Simulation summary

DFT-PBEsol gives orthorhombic BeSiN2 (Pna21) (-0.8% uniaxial strain along [010]) a maximum first-shell N–neighbour separation r_max of 1.776 Å and an average strain perpendicular to the loading direction of 0.140 %.
DFT-HSE06 predicts that orthorhombic ZnSiN2 has a maximum first-shell N–neighbour separation r_max of 1.749 Å.
r2SCAN+D3(BJ) gives C5H5Br2N (Pca2_1, #29) (pressure: 3 GPa) a maximum first-shell N–neighbour separation r_max of 1.058 Å and a ΔV/V0 of -13.41 %.
r2SCAN+D3(BJ) predicts that C4H4GaI3N2 (P-1, #2) (pressure: 6 GPa) has a maximum first-shell N–neighbour separation r_max of 1.332 Å and a ΔV/V0 of -23.29 %.
DFT-r2SCAN predicts that AgCNSe (Pnnm, #58) ((010) in-plane biaxial strain of +1.2%) has a maximum first-shell N–neighbour separation r_max of 1.169 Å and a lattice strain Δd/d0 of the (010) planes of -0.755 %.
DFT-HSE06 predicts that TaSr2NO3 (Immm, #71) ((001) in-plane biaxial strain of +1.5%) has a maximum first-shell N–neighbour separation r_max of 2.057 Å and a lattice strain Δd/d0 of the (001) planes of -0.893 %.
r2SCAN+D3(BJ) gives C14H16Ag2N6O8 (P-1, #2) (pressure: 4 GPa) a maximum first-shell N–neighbour separation r_max of 1.378 Å and a ΔV/V0 of -14.11 %.
DFT-HSE06 predicts that Al5BNP3As2 (Pm, #6) ((100) in-plane biaxial strain of +2%) has a maximum first-shell N–neighbour separation r_max of 1.566 Å and a lattice strain Δd/d0 of the (100) planes of -1.169 %.
DFT-r2SCAN predicts that RhN2 (Pnnm) (+0.8% uniaxial strain along [010]) has a maximum first-shell N–neighbour separation r_max of 1.304 Å and an average strain perpendicular to the loading direction of -0.117 %.
r2SCAN+D3(BJ) predicts that C10H6N4O4 (Fmmm, #69) (pressure: 1 GPa) has a maximum first-shell N–neighbour separation r_max of 1.054 Å and a ΔV/V0 of -4.538 %.
DFT-HSE06 predicts that orthorhombic MgSiN2 (Pna2_1, #33) (uniaxial [001] strain of +0.8%) has a maximum first-shell N–neighbour separation r_max of 1.754 Å and an average strain perpendicular to the loading direction of -0.162 %.
DFT-HSE06 predicts that Mg2PN3 (Cmc21) (+1.2% biaxial strain in the (100) plane) has a maximum first-shell N–neighbour separation r_max of 1.695 Å and a lattice strain Δd/d0 of the (100) planes of -0.766 %.
DFT-HSE06 predicts that Zn2PN3 (Cmc21) has a maximum first-shell N–neighbour separation r_max of 1.713 Å.
DFT-r2SCAN gives TaZrSc2N4 (P2/m, #10) (uniaxial [001] strain of +0.75%) a maximum first-shell N–neighbour separation r_max of 2.287 Å and an average strain perpendicular to the loading direction of -0.177 %.
HSE06+D3 predicts that C10H8BCl2N2 (P-1) (at 4 GPa) has a maximum first-shell N–neighbour separation r_max of 1.504 Å and a ΔV/V0 of -17.00 %.
r2SCAN+D3(BJ) predicts that C8H5ClN4 (P-1, #2) (pressure: 1.5 GPa) has a maximum first-shell N–neighbour separation r_max of 1.337 Å and a ΔV/V0 of -10.13 %.